First-principles data

CO dissociation (CO* → C* + O*) on Mo(110) with atomic fluorine preadsorbed at 10.7 nm⁻², slab area 1.12 × 10⁻¹⁴ cm² per cell by rev-vdW-DF2 (remark: this method missed its lab check on clean surfaces' barriers; the layer has a lower arrangement that the search missed) → reverse activation barrier from the separately adsorbed products 2.90 eV, energy of the transition state less that on the clean surface, both relative to the gas 0.68 eV